Computed values

[PW91] CHf₂N (Pmmn): density of states N(E) averaged over approximately EF ± 0.2 eV = 0.193 states/eV per atom
[DFT (PBE)] GeHfTe₄ (Cmc2₁), neutral Te vacancy (site 2 of 4), 36-atom supercell, elemental reference states (remark: doubtful: it includes the strain energy of another functional's geometry): E_f = 0.11 eV
[rev-vdW-DF2] Nb, (111)-oriented surface, 6.7 Å thick film (remark: doubtful: it includes the strain energy of another functional's geometry): E_surf = 2.70 J/m^2 [experimental value: Nb (Im-3m): mean surface energy 2.21 J/m² (at melting point, in vacuum, zero creep)]
[DFT (PBE)] manganese cobalt silicide (MnCoSi) (Pnma), (001)-oriented surface, 13.6 Å thick film (remark: doubtful: it includes the strain energy of another functional's geometry): E_surf = 2.51 J/m^2
[r2SCAN meta-GGA] TaSiC2 (R3m), neutral Li interstitial, 28-atom cell, from the pure elements (remark: doubtful): E_f = 0.13 eV
[PET-OMAD-S (machine-learned potential)] gallium aluminum nitride (GaAl₂N₃) (P2), neutral H in an interstitial position, 24-atom supercell, elemental reference states: E_f = 1.72 eV
[PBE+D3(BJ)] C₂GeSi₃ (Imm2), N dopant on a C site, 25% N doping: density of states N(E) averaged over approximately EF ± 0.4 eV = 0.154 states/eV per atom
[DFT (PBEsol)] In4GaP4As (Cm): mh* (harmonic average over directions) = 0.094 m_e
[WC] Au₂GeK₂Se₄ (Fddd), (001)-oriented surface, 11.8 Å thick film: theoretical E_gap = 1.50 eV
[PET-MAD-S 1.6 (machine-learned potential)] AlAs₂GaIn₃P₃ (Cm): B0 = 65 GPa
[DFT (PBE)] Co₄GeSi₃ (R3), Sn dopant on a Ge site, 1 of 4 replaced: a-axis length = 6.352 Å, unit cell dimension c = 7.892 Å, ⟨d⟩ from the doped site to its 13 NNs = 2.662 Å, relative variation of the volume per atom = 2.081 %
[PBE+D3(BJ)] tetradymite-type Sb₂SeTe₂, freestanding sheet, 2 layers thick: cleavage energy Ecl = 0.45 J/m^2